DFT results

CsRb2TlCl4 (cesium rubidium thallium chloride) in #10 by r²SCAN+rVV10 -> atomic volume 36 Å^3/atom
ordered Ca3Sb1.5As0.5 in #14 by r²SCAN+rVV10 -> electron m* (∥ b) 0.90 m_e, electron effective mass in a direction tilted 4 degrees from the a axis 0.99 m_e, electron effective mass along a direction 4° from the reciprocal axis c* 1.0 m_e